chalcopyrite copper indium ditelluride was studied in BLYP, where its formation energy equals -0.35 eV atom⁻¹. When CuInTe2 (I-42d) is measured, the formation enthalpy is -107.1 kJ/mol.